DFT results

Formula & Symmetry & Case & Functional & Remark & Result \\
\hline
NbAgCo$_{3}$Ni & R3m & - & PBEsol+DMFT & - & largest paramagnetic-state d-shell local moment at long times 0.532 μB; max. instantaneous d moment 1.772 μB; QP mass enhancement 1.883 \\
Hf$_{2}$Zr$_{3}$MoN$_{6}$ & P$\bar{6}$2m & - & PBEsol+DMFT & - & largest paramagnetic-state d-shell local moment at long times 0.157 μB; max. instantaneous d moment 1.638 μB; QP mass enhancement 1.041 \\
ZrNbAlC & P-3m1 & - & PBEsol+DMFT & - & largest paramagnetic-state d-shell local moment at long times 0.077 μB; max. instantaneous d moment 1.700 μB; QP mass enhancement 1.052 \\
V2Sn & I4/mmm & at 3 GPa & PBEsol+DMFT & - & largest paramagnetic-state d-shell local moment at long times 0.196 μB; max. instantaneous d moment 1.919 μB; QP mass enhancement 1.334 \\
CrGa$_{2}$S$_{4}$ & P$\bar{3}$m1 & biaxial ε$_{∥}$ = +0.75%, (0001) plane & PBEsol+DMFT & - & largest paramagnetic-state d-shell local moment at long times 3.884 μB; max. instantaneous d moment 4.008 μB \\
B2 RuAl & Pm-3m & - & PBEsol+DMFT & - & largest paramagnetic-state d-shell local moment at long times 0.137 μB; max. instantaneous d moment 1.410 μB; QP mass enhancement 1.211 \\
TiVN$_{2}$ & C2/m & - & PBEsol+DMFT & - & largest paramagnetic-state d-shell local moment at long times 0.714 μB; max. instantaneous d moment 1.921 μB; QP mass enhancement 1.788 \\
VFeF$_{6}$ & R$\bar{3}$ & biaxial ε$_{∥}$ = -2%, (0001) plane & PBEsol+DMFT & - & largest paramagnetic-state d-shell local moment at long times 4.860 μB; max. instantaneous d moment 4.873 μB \\
BaLaRu$_{2}$Ge$_{2}$ & P4mm & - & PBEsol+DMFT & - & largest paramagnetic-state d-shell local moment at long times 0.065 μB; max. instantaneous d moment 1.463 μB; QP mass enhancement 1.048 \\
Sr2Ca2Ru4SiGe3 & I4mm & +2.4% biaxial strain in the (001) plane & PBEsol+DMFT & - & largest paramagnetic-state d-shell local moment at long times 0.031 μB; max. instantaneous d moment 1.403 μB; QP mass enhancement 1.072 \\
Ti$_{3}$CoRh$_{2}$ & P4/mmm & - & PBEsol+DMFT & - & largest paramagnetic-state d-shell local moment at long times 0.468 μB; max. instantaneous d moment 1.598 μB; QP mass enhancement 1.362 \\
Ta$_{2}$VFe$_{2}$Co & C2/m & - & PBEsol+DMFT & - & largest paramagnetic-state d-shell local moment at long times 0.531 μB; max. instantaneous d moment 1.880 μB; QP mass enhancement 1.419 \\
BaIrRhB2 & I-4m2 & - & PBEsol+DMFT & - & largest paramagnetic-state d-shell local moment at long times 0.047 μB; max. instantaneous d moment 1.207 μB; QP mass enhancement 1.019 \\
BaMn$_{2}$Sn$_{2}$ & I4/mmm & +1.5% shear deformation between [100] and [001] & PBEsol+DMFT & - & largest paramagnetic-state d-shell local moment at long times 3.763 μB; max. instantaneous d moment 3.853 μB \\
MoN$_{2}$ & P$\bar{6}$m2 & external pressure of 5 GPa & PBEsol+DMFT & - & largest paramagnetic-state d-shell local moment at long times 0.011 μB; max. instantaneous d moment 1.661 μB \\
HfNb$_{2}$Te$_{6}$ & P$\bar{3}$1m & - & PBEsol+DMFT & - & largest paramagnetic-state d-shell local moment at long times 0.254 μB; max. instantaneous d moment 1.785 μB; QP mass enhancement 1.157 \\
Mg$_{2}$OsRuO$_{8}$ & P2 & - & PBEsol+DMFT & - & largest paramagnetic-state d-shell local moment at long times 1.467 μB; max. instantaneous d moment 2.087 μB \\
Mn$_{2}$InGa & P4/mmm & - & PBEsol+DMFT & - & largest paramagnetic-state d-shell local moment at long times 3.299 μB; max. instantaneous d moment 3.496 μB \\
Ti$_{2}$GaAl$_{3}$ & R$\bar{3}$m & - & PBEsol+DMFT & - & largest paramagnetic-state d-shell local moment at long times 0.129 μB; max. instantaneous d moment 1.651 μB \\
Ca$_{2}$RuIrGaSi & Pmm2 & +6.75% shear deformation between [010] and [100] & PBEsol+DMFT & - & largest paramagnetic-state d-shell local moment at long times 0.000 μB; max. instantaneous d moment 1.389 μB; QP mass enhancement 1.043 \\
CaNi$_{4}$AsP$_{2}$ & P4/mmm & - & PBEsol+DMFT & - & largest paramagnetic-state d-shell local moment at long times 0.079 μB; max. instantaneous d moment 0.979 μB; QP mass enhancement 1.304 \\
θ-MnN & - & +1.5% [110] uniaxial strain & PBEsol+DMFT & - & largest paramagnetic-state d-shell local moment at long times 3.725 μB; max. instantaneous d moment 3.899 μB \\
ZrVIr & Imma & - & PBEsol+DMFT & - & largest paramagnetic-state d-shell local moment at long times 0.213 μB; max. instantaneous d moment 1.867 μB; QP mass enhancement 1.154 \\
ZnNi$_{2}$Sb & Fm$\bar{3}$m & - & PBEsol+DMFT & - & largest paramagnetic-state d-shell local moment at long times 0.026 μB; max. instantaneous d moment 0.890 μB; QP mass enhancement 1.190 \\
Ir$_{4}$Pd & I4/m & - & PBEsol+DMFT & - & largest paramagnetic-state d-shell local moment at long times 0.050 μB; max. instantaneous d moment 0.844 μB; QP mass enhancement 1.016 \\
CaVO$_{2}$ & R$\bar{3}$m & - & PBEsol+DMFT & not the ground state & largest paramagnetic-state d-shell local moment at long times 2.909 μB; max. instantaneous d moment 2.987 μB \\
Cs2MoF5 & P4/mmm & +0.75% biaxial strain in the (001) plane & PBEsol+DMFT & not the ground state & largest paramagnetic-state d-shell local moment at long times 2.853 μB; max. instantaneous d moment 2.950 μB \\
WRh$_{2}$ & Immm & - & PBEsol+DMFT & - & largest paramagnetic-state d-shell local moment at long times 0.061 μB; max. instantaneous d moment 1.269 μB; QP mass enhancement 1.112 \\
HfRhAu$_{2}$ & P4/mmm & - & PBEsol+DMFT & - & largest paramagnetic-state d-shell local moment at long times 0.074 μB; max. instantaneous d moment 1.194 μB; QP mass enhancement 1.038 \\
V$_{3}$Mo$_{3}$Sb$_{2}$ & R32 & - & PBEsol+DMFT & - & largest paramagnetic-state d-shell local moment at long times 0.213 μB; max. instantaneous d moment 1.887 μB; QP mass enhancement 1.223 \\
CrCu5 & Cmmm & - & PBEsol+DMFT & not the ground state & largest paramagnetic-state d-shell local moment at long times 4.004 μB; max. instantaneous d moment 4.135 μB \\
V6GaSb & Pm-3 & on the lattice of V6SnSb & PBEsol+DMFT & - & largest paramagnetic-state d-shell local moment at long times 0.433 μB; max. instantaneous d moment 1.962 μB; QP mass enhancement 1.435 \\